Computed values

compound, space group, case, functional, remark, result
quartz (SiO2), No. 154, "C_Si-C_Si associate, charge +1, C1 symmetry, local vibrational mode: the 2nd highest of 5", RPBE at r2SCAN's lattice, "its lab check passed, but had no case like this", ω_harm 1499 1/cm
Si(100)-(2×1):H with one H bonded to each Si of every dimer, -, "band of the antisymmetric deformation of CH3 bonded to N (mixed with the antisymmetric deformation of CH3 bonded to C; the lower in wavenumber of 2 such; one mode per cell) at the reacting site after the step Si-H* + Hf(NEtMe)4 → Si-NEtMe* + HfH(NEtMe)3, simulation cell of 1.2 nm²", PBEsol, the product may have lower forms, harmonic vibrational wavenumber ν̃ 1395 1/cm
β-Si3N4, -, "O_N-C_Si associate, charge 0, Cs symmetry, local vibrational mode: the only one, mainly a stretch of N-C", r²SCAN, may lie within the host's longitudinal optical band, ω_harm 1159 1/cm; harmonic frequency with ¹³C substituted for ¹²C at the defect C atom 1135 1/cm; harmonic frequency ω with nitrogen-15 substituted for one nitrogen-14 atom at a distance of 1.44 Å from the defect's carbon 1150 1/cm